Calculated properties

[PBEsol on r²SCAN+rVV10 geometries] a free-standing (101) film of 5 cation layers cut from tetragonal (P42/nmc) ZrO2, indexed on a 3.6 × 3.6 × 5.2 Å cell, with 4 × (O replaced by NH) on each face per 45 Å² cell (remark: not checked against measurements): E_surf (mean of both faces, relative to the crystal and free NH3 and H2O at 0 K) = 2.7 J/m^2, formation energy relative to bulk monoclinic P21/c and gas-phase NH3 and H2O at 0 K = 838.1 meV per cation, energy of the parent bulk crystal relative to the bulk monoclinic (P21/c) phase = 78.7 meV per cation, E(products) − E(reactants) per O replaced by NH when the bare slab reacts with NH3 and liberates H2O = 1.054 eV
[r²SCAN on r²SCAN+rVV10 geometries] substrate-free ultrathin film of anatase-type TiO2 (parent space group I41/amd, (100) orientation, 7 cation layers), bare (remark: not checked against measurements): E_surf (mean of both faces) = 0.8 J/m^2, absolute difference in E_vac between the top and bottom surfaces = 0.00 eV
[PBEsol on r²SCAN+rVV10 geometries] unsupported (0001) slab of corundum-type α-Al2O3 (space group R-3c) containing 6 cation layers, indexed on a 4.8 × 4.8 × 13.0 Å cell, bare (remark: not checked against measurements): E_surf (mean of both faces) = 1.9 J/m^2, energy relative to the bulk α (corundum, R-3c) phase = 376.8 meV per cation, absolute difference in E_vac between the top and bottom surfaces = 0.01 eV
[optB88-vdW//rev-vdW-DF2] Ni2Si in Pnma, (102) surface, outer planes as cut: Si/Si/Si/Si at depths of 0.0/0.1/0.2/0.3 Å, axes: 5.0 × 3.7 × 7.0 Å (remark: not checked against measurements): E_surf (at mid-range chemical potentials) = 2.1 J/m^2
[PBEsol on r²SCAN+rVV10 geometries] a free-standing (110) film of 7 cation layers cut from monoclinic (P21/c) HfO2, bare (remark: not checked against measurements): E_surf (mean of both faces) = 1.7 J/m^2, relative energy ΔE referenced to monoclinic P21/c bulk = 582.5 meV per cation, absolute difference in E_vac between the top and bottom surfaces = 0.07 eV
[RPBE//rev-vdW-DF2] Al3Ni2 (01-11) in No. 164, outer planes as cut: Ni/Al/Ni/Al at depths of 0.0/0.5/1.1/1.4 Å, axes: 4.0 × 4.0 × 4.9 Å (remark: not checked against measurements): E_surf (at mid-range chemical potentials) = 2.4 J/m^2
[PBEsol on r²SCAN+rVV10 geometries] free-standing Hf0.5Zr0.5O2 slab (parent phase: polar orthorhombic Pca21, orientation: (001), cation layers: 2), polar axis c, Hf and Zr in alternate planes, with 1 × (F⁻ added on the positive face and O replaced by F on the negative face) per 26 Å² cell (remark: not checked against measurements; it may have no barrier to the lower form; only metastable): E_surf (mean of both faces, relative to the crystal and free HF and H2O at 0 K) = 0.9 J/m^2, formation energy relative to bulk monoclinic P21/c and gas-phase HF and H2O at 0 K = 794.4 meV per cation, vacuum level difference between the polar faces (positive minus negative) = 0.04 eV
[RPBE//rev-vdW-DF2] MoSi2 (001) in No. 139, outer planes as cut: Mo/Si/Si/Mo at depths of 0.0/1.3/2.6/3.9 Å, axes: 3.2 × 3.2 × 7.9 Å (remark: not checked against measurements): E_surf (at mid-range chemical potentials) = 3.8 J/m^2
[LDA on rescaled PBEsol geometries] Ru (40-41) in No. 194, unreconstructed, terrace ending in a close pair of planes, vicinal to (10-10), lowest-energy edge termination in PBEsol, whose least coordinated atom is Ru with 8 neighbours (remark: not checked against measurements): E_surf = 3.6 J/m^2
[RPBE//rev-vdW-DF2] AlCu (201) in No. 12, outer planes as cut: Cu2/Cu/AlCu/Al at depths of 0.0/0.1/0.7/0.8 Å, axes: 12.1 × 4.1 × 6.9 Å (remark: not checked against measurements): E_surf (at mid-range chemical potentials) = 1.6 J/m^2
[GGA-PBEsol] WSi2, (2 1 -1) surface, C11b structure, unreconstructed, vicinal to (110), third lowest-energy edge termination in PBEsol at midway chemical potentials, whose least coordinated atom is W with 5 neighbours, with 1 fewer Si atom per period than the crystal and its terraces would have (remark: not checked against measurements): E_surf (chemical potentials midway between the pure elements' limits) = 3.5 J/m^2
[RPBE//rev-vdW-DF2] Rh2Si (101) in No. 62, outer planes as cut: Rh/Rh/Si/Rh at depths of 0.0/0.8/1.2/1.4 Å, axes: 5.5 × 3.9 × 7.4 Å (remark: not checked against measurements): E_surf (at mid-range chemical potentials) = 2.0 J/m^2
[one-shot HSE06 on r²SCAN+rVV10 orbitals and geometries] free-standing wz-AlN(11-20) (bulk space group P6_3mc, thickness of 10 cation layers), at -2% biaxial strain, bare (remark: not checked against measurements): E_surf (mean of both faces, relative to the equally strained crystal) = 2.6 J/m^2, energy relative to the bulk wurtzite (P63mc) phase without strain = 434.8 meV per cation, energy of the equally strained crystal that it was cut from relative to the bulk wurtzite (P63mc) phase without strain = 22.9 meV per cation
[PBEsol on r²SCAN+rVV10 geometries] substrate-free SnO2 film (tetragonal rutile, P42/mnm) with (001) orientation and 10 layers of cations, bare (remark: not checked against measurements): E_surf (mean of both faces) = 2.0 J/m^2, relative energy with respect to the bulk rutile phase (P42/mnm) = 557.4 meV per cation, absolute difference in E_vac between the top and bottom surfaces = 0.00 eV
[PBEsol on r²SCAN+rVV10 geometries] unsupported (11-20) slab of corundum-type α-Ga2O3 (space group R-3c) containing 4 cation layers, indexed on a 5.0 × 5.0 × 13.4 Å cell, bare (remark: not checked against measurements; it may have no barrier to the lower form; only metastable): E_surf (mean of both faces) = 1.5 J/m^2, energy relative to the bulk β (C2/m) phase = 474.4 meV per cation, absolute difference in E_vac between the top and bottom surfaces = 0.28 eV
[optB88-vdW//rev-vdW-DF2] TiSi (101) in No. 62, outer planes as cut: Si/Si/TiSi/Ti at depths of 0.0/0.8/1.2/2.2 Å, axes: 6.5 × 3.6 × 5.0 Å (remark: not checked against measurements): E_surf (at mid-range chemical potentials) = 2.1 J/m^2
[rev-vdW-DF2] TaAl3 (100) in No. 139, axes: 3.8 × 3.8 × 8.6 Å (remark: not checked against measurements): E_surf = 2.1 J/m^2
[RPBE//rev-vdW-DF2] IrSi (101) in No. 62, outer planes as cut: Si/Si/Si/Ir2 at depths of 0.0/1.0/1.5/1.7 Å, axes: 5.6 × 3.3 × 6.3 Å (remark: not checked against measurements): E_surf (at mid-range chemical potentials) = 2.1 J/m^2
[optB88-vdW//rev-vdW-DF2] NiSi (111) in No. 62, outer planes as cut: Si/Ni/Si2/Ni at depths of 0.0/0.2/0.4/0.6 Å, axes: 5.2 × 3.4 × 5.6 Å (remark: not checked against measurements): E_surf (at mid-range chemical potentials) = 1.7 J/m^2
[RPBE on rescaled PBEsol geometries] TiN in Fm-3m, (601) surface, unreconstructed, vicinal to (100) (remark: not checked against measurements): E_surf = 1.3 J/m^2
[r²SCAN on r²SCAN+rVV10 geometries] free-standing wz-GaN(11-20) (bulk space group P6_3mc, thickness of 10 cation layers), at +2% biaxial strain, bare (remark: not checked against measurements): E_surf (mean of both faces, relative to the equally strained crystal) = 1.8 J/m^2, energy relative to the bulk wurtzite (P63mc) phase without strain = 361.8 meV per cation, energy of the equally strained crystal that it was cut from relative to the bulk wurtzite (P63mc) phase without strain = 18.9 meV per cation, absolute difference in E_vac between the top and bottom surfaces = 0.00 eV
[GGA-PBEsol] Ti in P63/mmc, (11-24) surface, unreconstructed, vicinal to (0001) (remark: not checked against measurements): E_surf = 2.3 J/m^2 [experiment: Ti (phase not stated): mean surface energy 1.69 J/m² (solid-vapor, at the melting point)]
[one-shot HSE06 on r²SCAN+rVV10 orbitals and geometries] a free-standing (10-10) film of 6 cation layers cut from wurtzite (P63mc) ZnO, 2×1 cell, with 3 H2O taken up on each face per 34 Å² cell (remark: the same calculation in r2SCAN+rVV10 missed its lab check): E_surf (mean of both faces, relative to the crystal and free H2O at 0 K) = -0.4 J/m^2, energy of adsorption on the initially bare film, per H2O (negative when energetically favoured) = -1.012 eV
[LDA on rescaled PBEsol geometries] Mo (322) in No. 229, unreconstructed, vicinal to (211) (remark: not checked against measurements): E_surf = 3.5 J/m^2 [experiment: Mo (bcc, Im-3m): mean surface energy 2.2 J/m²]